* Cs$_5$AgCl$_4$ (I4/mmm), [001] axis strained uniaxially by +1.6%: r²SCAN theoretical band-gap energy 1.68 eV
* SrMg$_2$S$_3$ (P$\bar{3}$m1): r²SCAN hole eff. mass (directional harmonic avg.) 0.517 m₀
* CuAgZnGeS4 (I-4): r²SCAN ρ$_{calc}$ 4.553 g/cm³, nearest-neighbor distance averaged over all atoms 2.304 Å, a 5.359 Å, length of lattice vector c 11.12 Å, average Ge-site bond length (4 nearest neighbors) 2.254 Å
* ZrTiSi (I4/mmm), (001) plane strained biaxially by +2.4%, remaining dimensions unchanged: GGA-PBEsol (remark: without LO-TO splitting) highest Γ-point phonon frequency 328 1/cm
* K$_3$HCl$_2$ (P$\bar{3}$m1), [11$\bar{2}$0] axis strained uniaxially by -1.5%: r²SCAN volume 28.4 A^3/atom
* Ti4RhPd (P4/mmm): PET-OMat-S (machine-learned potential) Hill-averaged shear modulus G$_H$ 59.63 GPa, Hill Young's modulus E$_H$ 157.1 GPa, C11 210.5 GPa, C12 121.2 GPa, C13 113.4 GPa, C33 179.8 GPa
* AgAl$_2$O$_3$Br (Cm): HSE12 theoretical min. direct gap 2.337 eV
* LaP$_2$O$_4$I (P4/mmm): mBEEF (remark: doubtful: it relaxed to a cell whose proportions differ from the given one's by over 8%) heat of formation -1.48 eV per atom
* BaSr2SnO (P4/mmm): HSE heat of formation -1.52 eV per atom
* CaRu$_2$P$_2$ (Fmmm): LDA density of states N(E) averaged over approximately E$_F$ ± 0.4 eV 0.326 states/eV per atom
* Ca4AsS2Cl (I4/mmm): MACE-MPA-0 (machine-learned potential) bulk modulus B 51 GPa
* Zr$_2$VMo$_2$ (R$\bar{3}$m): r²SCAN (remark: without LO-TO splitting) highest Γ-point phonon frequency 228 1/cm
* SbInO3 (Pna21): MACE-MPA-0+D3(BJ) (machine-learned potential) volume 13.9 A^3/atom
* Lu$_2$AlInO$_6$ (P2$_1$/c): GGA-PBEsol (remark: without LO-TO splitting) highest Γ-point phonon frequency 652 1/cm
* Ga7NP6 (I-4m2): GGA-PBEsol heat of formation -0.34 eV per atom
* LaNiSi$_2$ (R$\bar{3}$m), fixed SrNiSi$_2$ cell: HSE density of states N(E) averaged over approximately E$_F$ ± 0.2 eV 0.322 states/eV per atom, average band velocity magnitude at E$_F$ 6.954 10⁵ m/s